Simulation summary

When an O atom (bonded to 2 Ga and 1 Zn; 2.82 Å from the defect) at interstitial H (charge +1; as a hydroxyl; nearest metals Ga at 2.3 Å, Ga at 2.6 Å, In at 2.7 Å, Ga at 2.9 Å and Ga at 3.1 Å) in amorphous InGaZnO4 of low density (4.75 g/cm³) is calculated with DFT (r2SCAN) (remark: such values missed their lab check; a learned potential made the glass; includes a lasting rearrangement of the glass), the quadrupole coupling C_Q of ¹⁷O is 5.98 MHz and the field-gradient asymmetry η is 0.27.
We ran DFT (r2SCAN) on an O atom (bonded to 2 In and 1 Zn; 3.36 Å from the defect) at interstitial H (charge -1; as a hydroxyl; nearest metals Zn at 2.3 Å, Zn at 2.4 Å, Zn at 2.8 Å, Zn at 2.8 Å and In at 2.8 Å) in a-In–Ga–Zn–O with cation ratio In:Ga:Zn = 5:1:6 (remark: such values missed their lab check; a learned potential made the glass; it may ionize in a larger cell; metals trap two of the electrons, and in HSE06 such forms are almost never as stable as charge +1; includes a lasting rearrangement of the glass) and found that its quadrupole coupling C_Q of ¹⁷O is -5.20 MHz and its field-gradient asymmetry η is 0.76.
When an O atom (bonded to 2 Ga and 1 Zn; 2.90 Å from the defect) at an O vacancy (charge 0; the missing O was bonded to 2 In and 2 Zn; nearest metals Zn at 1.6 Å, Zn at 1.9 Å, In at 2.1 Å, In at 2.5 Å and Ga at 3.4 Å) in a-In–Ga–Zn–O with cation ratio In:Ga:Zn = 2:1:1 is calculated with DFT (r2SCAN) (remark: such values missed their lab check; a learned potential made the glass), the quadrupole coupling C_Q of ¹⁷O is 4.14 MHz and the field-gradient asymmetry η is 0.79.